Computed values

Task: estimate the mBEEF result for Ti5TaAl6 (Cmmm).
Answer: electronic DOS in a window of about ±0.4 eV centered on the Fermi energy 0.703 states/eV per atom

Q: What does optB88-vdW give for a neutral Ta(Pd) center (site 4 of 4) in Y2TaPd9 (P4/mmm) (24-atom cell)?
A: The electronic DOS in a window of about ±0.4 eV centered on the Fermi energy is 0.443 states/eV per atom.

Task: estimate the r2SCAN+SOC result for a neutral Vac(Cu) center (5-fold site) in Sr2AgCu3Sb4 (P-4m2) (30-atom cell).
Answer: electronic DOS in a window of about ±0.4 eV centered on the Fermi energy 0.340 states/eV per atom

Task: estimate the r2SCAN+SOC result for a neutral Sb(Pd) center (site 1 of 3) in Ba2MgPd4Sb3 (P-4m2) (40-atom cell).
Answer: electronic DOS in a window of about ±0.4 eV centered on the Fermi energy 0.409 states/eV per atom

Q: What does r2SCAN+rVV10 give for Ir3CoSi2 (Pmc2_1)?
A: The electronic DOS in a window of about ±0.4 eV centered on the Fermi energy is 0.510 states/eV per atom, the electron spin polarization in an energy window around E_F is -3.28 % and the maximum local spin moment is 1.533 μB.

Task: estimate the DFT (PBEsol) result for a Cd(Ag) center (next to 3 La and 6 Mg) in MgLaAg (P31m) (1 in 9).
Answer: electronic DOS in a window of about ±0.4 eV centered on the Fermi energy 0.949 states/eV per atom

Q: What does hybrid DFT (HSE06) give for Mo substituting for Fe in FeAl3Si2 (Pbcn) (1 in 4)?
A: The electronic DOS in a window of about ±0.4 eV centered on the Fermi energy is 0.218 states/eV per atom.

Q: What does HSE06+D3(BJ) give for Ta2W2MoS10 (Cm)?
A: The electronic DOS in a window of about ±0.4 eV centered on the Fermi energy is 0.163 states/eV per atom.

Q: What does HISS give for Cl substituting for S (site 2 of 2) in Sc6Se2S3 (C2/m) (1 in 9)?
A: The electronic DOS in a window of about ±0.4 eV centered on the Fermi energy is 0.429 states/eV per atom.

Task: estimate the DFT (PBEsol) result for a Zn(Pd) center in PdCu5 (Cmmm) (25% Zn).
Answer: electronic DOS in a window of about ±0.4 eV centered on the Fermi energy 0.301 states/eV per atom

Q: What does DFT (LDA) give for Ga7Al7O12F2 (R-3) (far pair)?
A: The electronic DOS in a window of about ±0.4 eV centered on the Fermi energy is 0.097 states/eV per atom.

Task: estimate the DFT (r2SCAN) result for Gd3Pd3CdSn2 (Amm2).
Answer: electronic DOS in a window of about ±0.4 eV centered on the Fermi energy 0.535 states/eV per atom, electron spin polarization in an energy window around E_F -3.36 % and maximum local spin moment 6.873 μB

Task: estimate the HISS result for a neutral N(i) center in ZrTiV2Si8 (P1) (36-atom cell).
Answer: electronic DOS in a window of about ±0.4 eV centered on the Fermi energy 0.284 states/eV per atom

Q: What does HISS give for a Cd(Al) center (3-fold site) in Ga2AlN2As (P3m1) (1 in 6)?
A: The electronic DOS in a window of about ±0.4 eV centered on the Fermi energy is 0.052 states/eV per atom.

Q: What does OFR2 give for Ba4Pt8AsP3 (C222)?
A: The electronic DOS in a window of about ±0.4 eV centered on the Fermi energy is 0.370 states/eV per atom and the alloy formation enthalpy from the I41/amd parent compounds BaPt2P and BaPt2As is -3.795 meV/atom.

Q: What does r2SCAN+SOC give for Ge substituting for C (next to 1 Hf, 2 Nb and 3 Ta) in HfTa2Nb2C5 (C2/m) (1 in 15)?
A: The electronic DOS in a window of about ±0.4 eV centered on the Fermi energy is 0.313 states/eV per atom.

Q: What does DFT (PBEsol) give for Mn substituting for Si in β-ZrSi (Cmcm) (1 in 12)?
A: The electronic DOS in a window of about ±0.4 eV centered on the Fermi energy is 0.473 states/eV per atom, the electron spin polarization in an energy window around E_F is -0.07 %, the cell spin magnetic moment is 1.124 μB and the maximum local spin moment is 1.221 μB.

Q: What does DFT (r2SCAN) give for TaW7 (P-4m2)?
A: The electronic DOS in a window of about ±0.4 eV centered on the Fermi energy is 0.478 states/eV per atom and the alloy formation energy referenced to the Pm-3n phases of tantalum and tungsten is -23.79 meV/atom.

Q: What does HSEsol give for a neutral Vac(Nb) center (15-fold site) in Nb6CP2 (C2/m) (27-atom cell)?
A: The electronic DOS in a window of about ±0.4 eV centered on the Fermi energy is 0.336 states/eV per atom.

Task: estimate the DFT (r2SCAN) result for a Si(Ge) center in ZnGeAs2 (P-4m2) (1 in 8).
Answer: electronic DOS in a window of about ±0.4 eV centered on the Fermi energy 0.051 states/eV per atom

Task: estimate the DFT (r2SCAN) result for Ti2MnIr2CuGa2 (P-4m2).
Answer: electronic DOS in a window of about ±0.4 eV centered on the Fermi energy 0.339 states/eV per atom

Task: estimate the SG4 result for a Bi(Sb) center in Ti6CSb (R-3) (1 in 4).
Answer: electronic DOS in a window of about ±0.4 eV centered on the Fermi energy 0.851 states/eV per atom

Task: estimate the hybrid DFT (HSE06) result for a Ru(Pt) center in A15 Nb3Pt (Pm-3n) (12.5% Ru).
Answer: electronic DOS in a window of about ±0.4 eV centered on the Fermi energy 0.788 states/eV per atom

Task: estimate the DFT (r2SCAN) result for a neutral La vacancy in LaRu2GeN (Cmcm) (30-atom cell).
Answer: electronic DOS in a window of about ±0.4 eV centered on the Fermi energy 0.572 states/eV per atom

Task: estimate the hybrid DFT (HSE06) result for ScPtAu (I4mm) (remark: doubtful: differences from other cells or methods may come from unequal k-meshes, smearings or other settings).
Answer: electronic DOS in a window of about ±0.4 eV centered on the Fermi energy 0.394 states/eV per atom

Q: What does r2SCAN+SOC give for a neutral Ba-on-Mg antisite in BaMgGa3 (I-4m2) (25-atom cell)?
A: The electronic DOS in a window of about ±0.4 eV centered on the Fermi energy is 0.366 states/eV per atom.

Q: What does vdW-DF3-opt2 give for AuZn5 (P21/m)?
A: The electronic DOS in a window of about ±0.4 eV centered on the Fermi energy is 0.263 states/eV per atom.

Q: What does r2SCAN+SOC give for a neutral Al(Hf) center in Hf3Au2CuAl3 (P31m) (27-atom cell)?
A: The electronic DOS in a window of about ±0.4 eV centered on the Fermi energy is 0.385 states/eV per atom.

Task: estimate the DFT (r2SCAN) result for a Pb(Al) center (next to 9 Al and 3 Cr) in CrAl5 (C2/c) (1 in 30) (remark: doubtful).
Answer: electronic DOS in a window of about ±0.4 eV centered on the Fermi energy 0.430 states/eV per atom and maximum local spin moment 2.619 μB

Q: What does DFT (r2SCAN) give for an O(N) center (next to 3 Ca, 2 Hf and 1 Ta) in Ca2HfTaN4 (P2/m) (1 in 16)?
A: The electronic DOS in a window of about ±0.4 eV centered on the Fermi energy is 0.216 states/eV per atom.

Q: What does AM05 give for a Se(N) center (site 3 of 4) in Hf5Zr2C3N4 (Cm) (1 in 12)?
A: The electronic DOS in a window of about ±0.4 eV centered on the Fermi energy is 0.257 states/eV per atom.

Task: estimate the SCAN result for Mg2RuPt9 (P4/mmm).
Answer: electronic DOS in a window of about ±0.4 eV centered on the Fermi energy 0.889 states/eV per atom